Calculated properties

| Crystal | Symmetry | Theory | Result |
|---|---|---|---|
| monoclinic Tl₂HgSnCl₄ | C2/m | r2SCAN+rVV10 | ⟨V_Bader⟩(Tl) 28.2 Å^3; ⟨V_Bader⟩(Hg) 33.7 Å^3; ⟨V_Bader⟩(Sn) 22.2 Å^3; ⟨V_Bader⟩(Cl) 29.9 Å^3 |
| orthorhombic Au₄In | Imma | DFT (r2SCAN) | plasma frequency 6.77 eV; Fermi-surface rms average of vF 11.1 ×10⁵ m/s; product of resistivity and mean free path 12.5 ×10⁻¹⁶ Ω m²; ωp,min 5.64 eV; maximum plasma energy ħω_p 7.45 eV; ρ × λ (best axis) 10.5 ×10⁻¹⁶ Ω m² |